Simulation summary

rhombohedral MnPt3O8 in No. 166 by HSE06 -> net magnetization 0.2 μB per atom